DFT results

Formula & Case & Functional & Remark & ¹⁷O quadrupole coupling C_Q (eQV_zz/h) [MHz] & Quadrupole asymmetry parameter η \\
\hline
amorphous InGaZnO₄ quenched at 3 K/ps & O atom (bonded to 2 In, 1 Ga and 1 Zn; 3.03 Å from the defect) at interstitial H (charge -1; as H on metal; nearest metals Zn at 1.5 Å, Ga at 2.5 Å, Ga at 2.7 Å, In at 2.9 Å and Ga at 3.0 Å) & DFT (r2SCAN) & such values missed their lab check; a learned potential made the glass; usually not the lowest form at this charge; includes a lasting rearrangement of the glass & 2.65 & 0.87 \\